A (100)-oriented surface of Rb2S3 (rubidium trisulfide) [No. 36] (7.6 Å thick) was studied in PBE+D3(BJ), where its theoretical minimum direct band gap equals 1.717 eV. Within r2SCAN, the tin silicide SnSi2 [No. 141] is found to have a V/N of 24.6 A^3/atom. A neutral K-on-In antisite in KInSn [F-43m] (24-atom cell) was studied in optB88-vdW, where its mean density of states in a window of roughly ±0.4 eV centred on E_F equals 0.375 states/eV per atom. YScTaNbO8 [No. 3] was studied in HSEsol (remark: doubtful: it includes the strain energy of another functional's geometry), where its YScTa2O8–YScNb2O8 mixing energy (P2 endmembers as reference) equals 1.168 meV/atom. Within MACE-MPA-0 (machine-learned potential), ordered Ti0.5Zr0.5O2 [No. 125] is found to have a V/N of 10.9 A^3/atom. The point defect Ga_{Ge} (site 3 of 5) in ordered Ge0.3125Si0.6875 [No. 6] (1 in every 10 substituted) was studied in PBEsol, where its substitution energy equals 0.39 eV. A (100)-oriented surface of vanadium tungsten nitride VWN2 [No. 44] (4.2 Å thick) was studied in PBE, where its vacuum work function equals 4.11 eV. The point defect V_{N}× (site 4 of 6) in GaAlB4N6 [No. 8] (supercell of 36 atoms) was studied in r2SCAN, where its total magnetic moment per cell equals 1 μB and its maximum atom-resolved spin moment equals 0.119 μB.